DFT results

Formula & Symmetry & Case & Method & Remark & Result & experiment \\
\hline
IrNiPt$_2$Ta$_2$Zn$_2$ & C222 & +1.6% biaxial strain parallel to (001) & r2SCAN+rVV10 & - & DOS within ~0.2 eV of E$_F$ 0.575 states/eV per atom; E(ε) − E(0) 9.716 meV per atom; ⟨σ$_∥$⟩ (tension positive) 6.697 GPa & - \\
Br$_4$CsCu$_2$Li & I222 & uniaxial strain ε = +1% along [100] & r2SCAN & - & frequency of the lowest Γ-point optical mode (negative values denote imaginary frequencies) 15.35 cm⁻¹; direction-averaged optical dielectric constant 3.011; zero-frequency electronic refractive index (directional average) 1.735 & - \\
Sn2Nb2O7 & C2/m & - & r2SCAN & - & direction-averaged optical dielectric constant 5.754; zero-frequency electronic refractive index (directional average) 2.399 & - \\
Mo$_2$O$_8$PbSr & I$\bar{4}$ & - & PBEsol & - & n$_e$ − n$_o$ -0.048 & - \\
indium(II) telluride-II & - & (111) biaxial strain, ε$_∥$ = +2.4%, ε$_⊥$ = 0 & HSE06 & - & frequency of the lowest Γ-point optical mode (negative values denote imaginary frequencies) 61.76 cm⁻¹ & - \\
GeSc$_2$Se$_4$ & R$\bar{3}$m & - & HSE06+D3(BJ) & - & mean atomic volume 24.0 Å³ per atom & - \\
TaCo2Al & P4/mmm & - & PBEsol & - & frequency of the lowest Γ-point optical mode (negative values denote imaginary frequencies) 144.9 cm⁻¹ & - \\
MgPd$_5$ & Cmmm & - & HISS & - & DOS within ~0.2 eV of E$_F$ 0.523 states/eV per atom; isotropic shear modulus μ (Hill approximation) 43.00 GPa; Young's modulus E in the Hill approximation 117.5 GPa; Poisson's ratio (Voigt–Reuss–Hill average) 0.366; isotropic aggregate V$_P$ 4.470 km/s; speed of sound (shear waves, polycrystal) 2.054 km/s & - \\
Mo$_5$VW$_2$ & I4/mmm & - & PET-OMat-S (machine-learned potential) & - & isotropic shear modulus μ (Hill approximation) 114.5 GPa; Young's modulus E in the Hill approximation 298.7 GPa; C$_{11}$ 401.8 GPa; C$_{12}$ 201.3 GPa; C$_{13}$ 159.4 GPa; C$_{33}$ 446.3 GPa & - \\
iron orthotantalate (FeTaO$_4$) & I$\bar{4}$m2 & - & r2SCAN & - & largest atomic spin magnetic moment 3.952 Bohr magnetons & FeTaO4 (P42/mnm): ordered moment = 2.96 μB (for Fe, 77 K) \\
FrCs3Br4Cl4 & Amm2 & - & EV93 & - & computed energy gap 2.73 eV & - \\
fergusonite LaNbO4 & C2/c & +0.8% uniaxial strain along [001] & PBEsol & - & frequency of the lowest Γ-point optical mode (negative values denote imaginary frequencies) 111.1 cm⁻¹; direction-averaged optical dielectric constant 4.909; zero-frequency electronic refractive index (directional average) 2.216 & unstrained LaNbO4 (fergusonite, C2/c): refractive index = 2.077 (single crystal, least principal value) \\
Mg$_2$O$_5$Zn$_3$ & R3m & - & MACE-MPA-0 (machine-learned potential) & - & formation energy per atom -2.04 eV/atom & - \\
SrCu2Te2 & P-3m1 & - & DD-r2SCANH & - & computed lowest direct bandgap 1.794 eV & - \\
InNa$_2$NbO$_4$ & I$\bar{4}$2m & - & HSE06 & doubtful: it relaxed to a cell whose proportions differ from the given one's by over 8%; without LO-TO splitting & highest optical phonon frequency at Γ 826 cm⁻¹ & - \\
InLu$_3$S$_6$ & R3 & using the Y$_3$InS$_6$ cell parameters & HSE06 & - & computed energy gap 2.73 eV & - \\
MoSiTa & Ima2 & - & PBEsol+DMFT & - & largest paramagnetic-state d-shell local moment at long times 0.142 Bohr magnetons; instantaneous d-shell moment (maximum over sites) 1.749 Bohr magnetons; effective mass enhancement 1.068 & - \\
Cd$_4$S$_3$SeTe$_2$Zn$_2$ & C2 & -4.5% biaxial strain parallel to (001) & HSE06 & - & computed lowest direct bandgap 1.550 eV; E(ε) − E(0) 21.71 meV per atom; ⟨σ$_∥$⟩ (tension positive) -2.978 GPa & - \\
LiGdPtGe2 & I-4m2 & - & SevenNet-l3i5 (machine-learned potential) & without LO-TO splitting & highest optical phonon frequency at Γ 372 cm⁻¹ & - \\
C$_5$Si$_2$TiW$_2$ & R3m & +3% uniaxial deformation along [0001], cell otherwise fixed & HSE12s+SOC & - & computed energy gap 0.00 eV & - \\
HfO$_6$Sc$_2$Sr & P$\bar{3}$m1 & - & PBEsol & - & incompressibility 153 GPa & - \\
Cd$_3$S$_8$Zn$_5$ & P3m1 & - & PBEsol & - & mean atomic volume 21.2 Å³ per atom & - \\
Sc3In2GaN6 & P2/m & - & PBEsol & - & mean atomic volume 11.4 Å³ per atom & - \\
Co$_2$NbTa$_3$ & Fmm2 & - & r2SCAN & - & ρ 13.61 g cm⁻³; mean NN distance 2.561 Å; a 4.975 Å; unit-cell edge length b 8.651 Å; c 8.543 Å; mean Nb-site bond distance (CN = 15) 2.973 Å & - \\